With HSE06 on r2SCAN geometries, we obtain for a Zn atom (bonded to 5 O at 2.00 to 2.21 Å) in amorphous ternary oxide containing gallium and zinc in a mole ratio of 1 to 5 (pristine, quenched model 3) (remark: such values missed their lab check; a learned potential made the glass) a ⁶⁷Zn C_Q of 16.6 MHz.

With r²SCAN, we obtain for a Zn atom (neighbours O at 1.92, 2.01, 2.14 and 2.25 Å; H at 1.69 Å; nearest metal Zn at 2.80 Å; 1.69 Å from the defect) at an O vacancy holding one H (charge +1; as H on metal; the missing O was bonded to 1 In and 3 Zn; nearest metals Zn at 1.7 Å, Zn at 2.0 Å, Zn at 2.3 Å, In at 2.8 Å and In at 3.1 Å) in amorphous ternary oxide containing indium and zinc in a mole ratio of 1 to 2 (remark: such values missed their lab check; a learned potential made the glass; includes a lasting rearrangement of the glass) a ⁶⁷Zn C_Q of -22.3 MHz and a quadrupole asymmetry parameter η of 0.62.

With LAK on r2SCAN geometries, we obtain for a Zn atom (bonded to 3 O and 1 H; to 4 O without the defect; 2.09 Å from the defect) at an O vacancy holding one H (charge +1; as H on metal; the missing O was bonded to 4 Zn; nearest metals Zn at 1.9 Å, Zn at 2.0 Å, Zn at 2.1 Å, Zn at 2.1 Å and Zn at 3.5 Å) in amorphous ternary oxide containing indium and zinc in a mole ratio of 1 to 5 (remark: such values missed their lab check; a learned potential made the glass; the sign means little, as η is near 1) a ⁶⁷Zn C_Q of -43.5 MHz.

Calculations on a Zn atom (bonded to 4 O; 2.45 Å from the defect) at interstitial H (charge -1; as a hydroxyl; nearest metals Zn at 2.4 Å, Zn at 2.4 Å, Zn at 2.4 Å, Zn at 2.7 Å and Ga at 2.9 Å) in amorphous ternary oxide containing gallium and zinc in a mole ratio of 1 to 2 with r²SCAN (remark: such values missed their lab check; a learned potential made the glass; it may ionize in a larger cell; metals trap two of the electrons, and in HSE06 such forms are almost never as stable as charge +1; includes a lasting rearrangement of the glass) yield a ⁶⁷Zn C_Q of -26.1 MHz and a quadrupole asymmetry parameter η of 0.66.

Calculations on a Zn atom (bonded to 4 O; 3.72 Å from the defect) at an O vacancy holding two H (charge +2; as one H on metal and a hydroxyl; the missing O was bonded to 3 In and 1 Zn; nearest metals In at 2.0 Å, Zn at 2.3 Å, In at 2.4 Å, In at 2.8 Å and Zn at 2.8 Å) in a-In–Ga–Zn–O with cation ratio In:Ga:Zn = 2:1:3 with HSE06 on r2SCAN geometries (remark: such values missed their lab check; a learned potential made the glass) yield a ⁶⁷Zn C_Q of 43.5 MHz.